Relaxed structures from a DFT study of the N vacancy at the perfect basal screw dislocation in AlN (P63mc)

They can include metastable forms and reference structures, such as a clean host or a free molecule. Learned potentials proposed many of the starting structures, and made any amorphous part.

The defect in the perfect supercell (Al288N287, charge +3), relaxed in r2SCAN:
575
Lattice="16.144 -14.9349 0 16.144 14.9349 0 0 0 12.4276" pbc="T T T"
N 17.942 -13.064 0
Al 14.346 -12.459 0
N 14.364 -10.568 0
N 19.732 -10.58 0
Al 12.564 -9.972 0
Al 17.939 -9.949 0
N 12.571 -8.075 0
N 17.944 -8.067 0
N 23.309 -8.066 0
Al 8.992 -7.492 0
Al 14.36 -7.473 0
Al 19.732 -7.458 0
N 8.987 -5.588 0
N 14.363 -5.579 0
N 19.733 -5.569 0
N 25.103 -5.579 0
Al 7.205 -5.016 0
Al 12.572 -4.993 0
Al 17.941 -4.974 0
Al 23.312 -4.98 0
Al 3.586 -3.253 0
N 7.18 -3.106 0
N 12.565 -3.094 0
N 17.94 -3.079 0
N 23.314 -3.083 0
N 28.692 -3.097 0
Al 8.99 -2.519 0
Al 14.36 -2.498 0
Al 19.732 -2.486 0
Al 25.105 -2.498 0
N 8.97 -0.615 0
N 14.355 -0.598 0
N 19.733 -0.586 0
N 25.112 -0.598 0
N 30.499 -0.613 0
Al 7.204 -0.011 0
Al 12.566 -0.015 0
Al 17.94 0 0
Al 23.317 -0.003 0
Al 28.683 -0.019 0
Al 1.37 0.108 0
N 7.172 1.876 0
N 12.551 1.884 0
N 17.938 1.904 0
N 23.322 1.9 0
N 28.709 1.878 0
Al 3.587 2.483 0
Al 8.984 2.477 0
Al 14.347 2.475 0
Al 19.731 2.49 0
Al 25.118 2.475 0
N 8.957 4.369 0
N 14.338 4.376 0
N 19.731 4.403 0
N 25.123 4.376 0
Al 7.177 4.984 0
Al 12.545 4.961 0
Al 17.936 4.976 0
Al 23.331 4.959 0
N 12.541 6.861 0
N 17.941 6.908 0
N 23.335 6.863 0
Al 14.332 7.443 0
Al 8.961 7.461 0
Al 19.731 7.471 0
N 14.337 9.349 0
N 19.73 9.513 0
Al 12.536 9.935 0
Al 17.828 9.858 0
N 17.907 11.802 0
Al 14.333 12.411 0
Al 6.316 2.507 1.548
N 17.036 4.394 1.55
N 20.629 6.908 1.547
N 15.26 -13.07 1.552
Al 17.026 -12.427 1.588
N 11.672 -10.565 1.553
N 17.05 -10.558 1.552
Al 15.246 -9.959 1.553
Al 20.627 -9.949 1.554
N 9.881 -8.074 1.555
N 15.257 -8.07 1.553
N 20.624 -8.067 1.552
Al 11.676 -7.485 1.554
Al 17.046 -7.465 1.554
Al 22.418 -7.465 1.554
N 6.312 -5.598 1.56
N 11.676 -5.586 1.554
N 17.048 -5.574 1.553
N 22.417 -5.574 1.554
Al 9.888 -5.004 1.555
Al 15.256 -4.983 1.554
Al 20.627 -4.973 1.554
Al 25.997 -4.99 1.554
N 4.502 -3.133 1.577
N 9.875 -3.101 1.552
N 15.253 -3.086 1.553
N 20.627 -3.078 1.553
N 26.002 -3.091 1.553
Al 6.299 -2.547 1.554
Al 11.675 -2.509 1.553
Al 17.046 -2.489 1.554
Al 22.419 -2.489 1.553
Al 27.79 -2.509 1.555
N 0.882 -0.632 1.57
N 6.298 -0.632 1.554
N 11.666 -0.609 1.552
N 17.044 -0.59 1.553
N 22.422 -0.59 1.553
N 27.803 -0.608 1.554
Al 9.885 -0.022 1.552
Al 15.252 -0.007 1.554
Al 20.629 0.001 1.553
Al 26.004 -0.013 1.554
Al 31.321 -0.027 1.587
N 4.482 1.871 1.551
N 9.86 1.876 1.554
N 15.245 1.895 1.554
N 20.629 1.905 1.552
N 26.016 1.886 1.553
Al 11.661 2.473 1.554
Al 17.039 2.485 1.552
Al 22.423 2.485 1.554
Al 27.805 2.473 1.554
N 6.271 4.376 1.552
N 11.647 4.37 1.554
N 22.423 4.394 1.554
Al 9.859 4.966 1.555
Al 15.234 4.958 1.554
Al 20.63 4.976 1.552
Al 26.021 4.96 1.554
N 9.851 6.861 1.554
N 15.232 6.861 1.554
Al 11.645 7.45 1.554
Al 17.019 7.429 1.569
Al 22.451 7.429 1.557
N 11.646 9.35 1.554
N 17.013 9.336 1.574
Al 15.211 9.925 1.564
Al 20.684 9.857 1.641
N 15.239 11.833 1.556
Al 17.025 12.389 1.564
Al 4.692 0.105 1.904
N 17.939 -13.06 3.107
Al 14.345 -12.46 3.114
N 14.363 -10.568 3.105
N 19.732 -10.559 3.105
Al 12.564 -9.972 3.107
Al 17.936 -9.95 3.113
N 12.571 -8.075 3.107
N 17.941 -8.066 3.107
N 23.308 -8.07 3.107
Al 8.988 -7.492 3.11
Al 14.361 -7.476 3.108
Al 19.732 -7.463 3.108
N 8.988 -5.588 3.11
N 14.363 -5.58 3.107
N 19.733 -5.572 3.107
N 25.103 -5.58 3.107
Al 7.207 -5.011 3.121
Al 12.572 -4.994 3.108
Al 17.941 -4.977 3.107
Al 23.312 -4.981 3.107
N 7.185 -3.103 3.108
N 12.565 -3.094 3.107
N 17.94 -3.081 3.107
N 23.313 -3.084 3.107
N 28.689 -3.101 3.108
Al 3.581 -2.548 3.115
Al 8.993 -2.525 3.109
Al 14.36 -2.499 3.107
Al 19.732 -2.487 3.107
Al 25.105 -2.499 3.108
N 3.578 -0.633 3.118
N 8.991 -0.622 3.109
N 14.354 -0.599 3.106
N 19.733 -0.587 3.106
N 25.111 -0.599 3.107
N 30.479 -0.623 3.124
Al 1.778 -0.013 3.123
Al 7.239 -0.029 3.142
Al 12.565 -0.016 3.107
Al 17.94 -0.001 3.106
Al 23.317 -0.005 3.106
Al 28.679 -0.02 3.115
N 7.165 1.863 3.101
N 12.551 1.883 3.107
N 17.938 1.903 3.105
N 23.322 1.897 3.105
N 28.707 1.877 3.106
Al 3.565 2.507 3.135
Al 8.977 2.474 3.108
Al 14.347 2.474 3.108
Al 19.733 2.486 3.106
Al 25.117 2.475 3.107
N 8.956 4.366 3.106
N 14.34 4.375 3.108
N 19.733 4.395 3.103
N 25.123 4.375 3.107
Al 7.173 4.976 3.113
Al 12.546 4.96 3.108
Al 17.932 4.958 3.111
Al 23.33 4.958 3.111
N 12.541 6.859 3.108
N 17.931 6.863 3.112
N 23.333 6.862 3.112
Al 14.331 7.442 3.111
Al 19.724 7.428 3.125
Al 8.96 7.459 3.108
N 14.331 9.346 3.113
N 19.721 9.336 3.131
Al 12.534 9.933 3.111
Al 17.923 9.917 3.121
N 17.937 11.828 3.105
Al 14.33 12.409 3.116
N 15.251 -13.062 4.66
Al 17.032 -12.458 4.67
N 11.672 -10.565 4.66
N 17.049 -10.568 4.659
Al 15.251 -9.967 4.662
Al 20.631 -9.956 4.665
N 9.881 -8.075 4.662
N 15.257 -8.073 4.66
N 20.625 -8.069 4.66
Al 11.675 -7.486 4.661
Al 17.045 -7.468 4.662
Al 22.418 -7.469 4.662
N 6.284 -5.586 4.661
N 11.676 -5.586 4.661
N 17.049 -5.575 4.66
N 22.417 -5.576 4.66
Al 9.888 -5.004 4.664
Al 15.257 -4.984 4.661
Al 20.627 -4.976 4.661
Al 25.995 -4.992 4.662
N 4.486 -3.106 4.66
N 9.877 -3.102 4.663
N 15.253 -3.087 4.66
N 20.626 -3.08 4.66
N 26 -3.093 4.661
Al 6.288 -2.531 4.663
Al 11.675 -2.51 4.662
Al 17.046 -2.491 4.66
Al 22.418 -2.491 4.66
Al 27.789 -2.51 4.663
N 0.893 -0.62 4.656
N 6.273 -0.618 4.655
N 11.667 -0.609 4.662
N 17.044 -0.592 4.659
N 22.421 -0.592 4.66
N 27.797 -0.61 4.664
Al 4.486 -0.032 4.713
Al 9.887 -0.023 4.667
Al 15.251 -0.01 4.66
Al 20.628 -0.002 4.66
Al 26.002 -0.014 4.662
Al 31.377 -0.024 4.669
N 4.479 1.861 4.654
N 9.858 1.875 4.66
N 15.243 1.891 4.66
N 20.629 1.9 4.659
N 26.015 1.886 4.66
Al 6.281 2.475 4.664
Al 11.659 2.472 4.661
Al 17.038 2.477 4.661
Al 22.425 2.478 4.661
Al 27.805 2.472 4.662
N 6.271 4.364 4.659
N 11.647 4.369 4.66
N 17.034 4.38 4.661
N 22.428 4.38 4.662
Al 9.858 4.963 4.662
Al 15.237 4.958 4.661
Al 20.634 4.957 4.664
Al 26.021 4.959 4.661
N 9.851 6.859 4.66
N 15.236 6.861 4.661
N 20.636 6.862 4.664
Al 11.644 7.448 4.662
Al 17.027 7.439 4.666
Al 22.433 7.439 4.663
N 11.644 9.348 4.662
N 17.028 9.345 4.664
Al 15.229 9.926 4.665
Al 20.635 9.919 4.678
N 15.241 11.83 4.661
Al 17.026 12.409 4.665
N 17.94 -13.066 6.214
Al 14.346 -12.463 6.214
N 14.362 -10.568 6.214
N 19.734 -10.57 6.214
Al 12.565 -9.973 6.214
Al 17.939 -9.962 6.214
N 12.571 -8.076 6.214
N 17.942 -8.071 6.214
N 23.308 -8.075 6.214
Al 8.984 -7.491 6.214
Al 14.361 -7.478 6.214
Al 19.731 -7.466 6.214
N 8.98 -5.588 6.214
N 14.364 -5.582 6.214
N 19.733 -5.574 6.214
N 25.101 -5.583 6.214
Al 7.192 -5.009 6.214
Al 12.573 -4.995 6.214
Al 17.941 -4.977 6.214
Al 23.311 -4.982 6.214
N 7.181 -3.102 6.214
N 12.566 -3.096 6.214
N 17.94 -3.081 6.214
N 23.312 -3.085 6.214
N 28.692 -3.1 6.214
Al 3.579 -2.541 6.214
Al 8.985 -2.519 6.214
Al 14.36 -2.5 6.214
Al 19.732 -2.488 6.214
Al 25.104 -2.5 6.214
N 3.567 -0.634 6.214
N 8.97 -0.615 6.214
N 14.356 -0.6 6.214
N 19.733 -0.589 6.214
N 25.109 -0.601 6.214
N 30.491 -0.617 6.214
Al 1.773 -0.027 6.214
Al 7.189 -0.025 6.214
Al 12.568 -0.016 6.214
Al 17.939 -0.005 6.214
Al 23.316 -0.008 6.214
Al 28.69 -0.021 6.214
N 7.167 1.869 6.214
N 12.551 1.883 6.214
N 17.936 1.896 6.214
N 23.323 1.892 6.214
N 28.705 1.878 6.214
Al 3.581 2.477 6.214
Al 8.97 2.471 6.214
Al 14.347 2.474 6.214
Al 19.731 2.478 6.214
Al 25.116 2.475 6.214
N 8.957 4.365 6.214
N 14.34 4.374 6.214
N 19.73 4.382 6.214
N 25.123 4.375 6.214
Al 7.172 4.967 6.214
Al 12.546 4.959 6.214
Al 17.934 4.958 6.214
Al 23.329 4.959 6.214
N 12.542 6.859 6.214
N 17.935 6.863 6.214
N 23.331 6.864 6.214
Al 14.333 7.443 6.214
Al 19.73 7.436 6.214
Al 8.958 7.456 6.214
N 14.335 9.345 6.214
N 19.726 9.345 6.214
Al 12.539 9.934 6.214
Al 17.926 9.921 6.214
N 17.932 11.827 6.214
Al 14.335 12.416 6.214
Al 4.486 -0.032 7.715
N 15.251 -13.062 7.768
Al 17.032 -12.458 7.758
N 11.672 -10.565 7.768
N 17.049 -10.568 7.769
Al 15.251 -9.967 7.766
Al 20.631 -9.956 7.763
N 9.881 -8.075 7.766
N 15.257 -8.073 7.768
N 20.625 -8.069 7.768
Al 11.675 -7.486 7.766
Al 17.045 -7.468 7.766
Al 22.418 -7.469 7.766
N 6.284 -5.586 7.767
N 11.676 -5.586 7.766
N 17.049 -5.575 7.767
N 22.417 -5.576 7.768
Al 9.888 -5.004 7.763
Al 15.257 -4.984 7.767
Al 20.627 -4.976 7.767
Al 25.995 -4.992 7.766
N 4.486 -3.106 7.768
N 9.877 -3.102 7.765
N 15.253 -3.087 7.768
N 20.626 -3.08 7.768
N 26 -3.093 7.767
Al 6.288 -2.531 7.765
Al 11.675 -2.51 7.766
Al 17.046 -2.491 7.768
Al 22.418 -2.491 7.768
Al 27.789 -2.51 7.765
N 0.893 -0.62 7.772
N 6.273 -0.618 7.773
N 11.667 -0.609 7.766
N 17.044 -0.592 7.769
N 22.421 -0.592 7.768
N 27.797 -0.61 7.764
Al 9.887 -0.023 7.76
Al 15.251 -0.01 7.768
Al 20.628 -0.002 7.768
Al 26.002 -0.014 7.766
Al 31.377 -0.024 7.759
N 4.479 1.861 7.774
N 9.858 1.875 7.767
N 15.243 1.891 7.767
N 20.629 1.9 7.769
N 26.015 1.886 7.768
Al 6.281 2.475 7.764
Al 11.659 2.472 7.767
Al 17.038 2.477 7.767
Al 22.425 2.478 7.767
Al 27.805 2.472 7.766
N 6.271 4.364 7.769
N 11.647 4.369 7.768
N 17.034 4.38 7.767
N 22.428 4.38 7.766
Al 9.858 4.963 7.766
Al 15.237 4.958 7.766
Al 20.634 4.957 7.764
Al 26.021 4.959 7.767
N 9.851 6.859 7.768
N 15.236 6.861 7.767
N 20.636 6.862 7.764
Al 11.644 7.448 7.766
Al 17.027 7.439 7.762
Al 22.433 7.439 7.764
N 11.644 9.348 7.766
N 17.028 9.345 7.764
Al 15.229 9.926 7.763
Al 20.635 9.919 7.75
N 15.241 11.83 7.767
Al 17.026 12.409 7.763
N 17.939 -13.06 9.321
Al 14.345 -12.46 9.314
N 14.363 -10.568 9.323
N 19.732 -10.559 9.323
Al 12.564 -9.972 9.32
Al 17.936 -9.95 9.315
N 12.571 -8.075 9.321
N 17.941 -8.066 9.321
N 23.308 -8.07 9.321
Al 8.988 -7.492 9.318
Al 14.361 -7.476 9.32
Al 19.732 -7.463 9.32
N 8.988 -5.588 9.318
N 14.363 -5.58 9.321
N 19.733 -5.572 9.321
N 25.103 -5.58 9.321
Al 7.207 -5.011 9.307
Al 12.572 -4.994 9.32
Al 17.941 -4.977 9.321
Al 23.312 -4.981 9.32
N 7.185 -3.103 9.32
N 12.565 -3.094 9.321
N 17.94 -3.081 9.321
N 23.313 -3.084 9.321
N 28.689 -3.101 9.32
Al 3.581 -2.548 9.312
Al 8.993 -2.525 9.319
Al 14.36 -2.499 9.321
Al 19.732 -2.487 9.321
Al 25.105 -2.499 9.32
N 3.578 -0.633 9.31
N 8.991 -0.622 9.319
N 14.354 -0.599 9.322
N 19.733 -0.587 9.322
N 25.111 -0.599 9.321
N 30.479 -0.623 9.304
Al 1.778 -0.013 9.305
Al 7.239 -0.029 9.286
Al 12.565 -0.016 9.32
Al 17.94 -0.001 9.322
Al 23.317 -0.005 9.322
Al 28.679 -0.02 9.313
N 7.165 1.863 9.326
N 12.551 1.883 9.321
N 17.938 1.903 9.323
N 23.322 1.897 9.323
N 28.707 1.877 9.321
Al 3.565 2.507 9.293
Al 8.977 2.474 9.319
Al 14.347 2.474 9.32
Al 19.733 2.486 9.322
Al 25.117 2.475 9.321
N 8.956 4.366 9.322
N 14.34 4.375 9.32
N 19.733 4.395 9.325
N 25.123 4.375 9.321
Al 7.173 4.976 9.315
Al 12.546 4.96 9.32
Al 17.932 4.958 9.317
Al 23.33 4.958 9.317
N 12.541 6.859 9.32
N 17.931 6.863 9.316
N 23.333 6.862 9.316
Al 14.331 7.442 9.317
Al 19.724 7.428 9.303
Al 8.96 7.459 9.32
N 14.331 9.346 9.315
N 19.721 9.336 9.297
Al 12.534 9.933 9.317
Al 17.923 9.917 9.307
N 17.937 11.828 9.323
Al 14.33 12.409 9.312
Al 4.692 0.104 10.524
Al 17.026 -12.427 10.84
Al 31.321 -0.027 10.841
Al 20.684 9.857 10.786
N 15.26 -13.07 10.876
N 11.672 -10.565 10.875
N 17.049 -10.558 10.876
Al 15.246 -9.959 10.874
Al 20.627 -9.949 10.874
N 9.881 -8.074 10.873
N 15.257 -8.07 10.875
N 20.624 -8.067 10.876
Al 11.676 -7.485 10.873
Al 17.046 -7.465 10.874
Al 22.418 -7.465 10.873
N 6.312 -5.598 10.868
N 11.676 -5.586 10.874
N 17.048 -5.574 10.875
N 22.417 -5.574 10.874
Al 9.888 -5.004 10.873
Al 15.256 -4.983 10.874
Al 20.627 -4.973 10.874
Al 25.997 -4.99 10.874
N 4.502 -3.134 10.851
N 9.875 -3.101 10.875
N 15.253 -3.086 10.874
N 20.627 -3.078 10.874
N 26.002 -3.091 10.874
Al 6.299 -2.547 10.873
Al 11.675 -2.509 10.874
Al 17.046 -2.489 10.874
Al 22.419 -2.489 10.874
Al 27.79 -2.509 10.873
N 0.883 -0.632 10.858
N 6.299 -0.632 10.874
N 11.666 -0.609 10.876
N 17.044 -0.59 10.875
N 22.422 -0.59 10.875
N 27.803 -0.608 10.873
Al 9.885 -0.022 10.876
Al 15.252 -0.007 10.874
Al 20.629 0.001 10.875
Al 26.004 -0.013 10.874
N 4.482 1.871 10.877
N 9.86 1.876 10.874
N 15.245 1.895 10.874
N 20.629 1.905 10.876
N 26.016 1.886 10.875
Al 6.316 2.507 10.879
Al 11.661 2.473 10.873
Al 17.039 2.485 10.876
Al 22.423 2.485 10.874
Al 27.805 2.473 10.874
N 6.271 4.376 10.876
N 11.647 4.37 10.874
N 17.037 4.394 10.878
N 22.423 4.394 10.874
Al 9.859 4.966 10.873
Al 15.234 4.958 10.874
Al 20.63 4.976 10.876
Al 26.021 4.96 10.874
N 9.851 6.861 10.874
N 15.232 6.861 10.874
N 20.629 6.908 10.881
Al 11.645 7.45 10.874
Al 17.019 7.429 10.859
Al 22.451 7.429 10.871
N 11.646 9.35 10.874
N 17.013 9.336 10.854
Al 15.211 9.925 10.864
N 15.239 11.833 10.872
Al 17.025 12.389 10.863
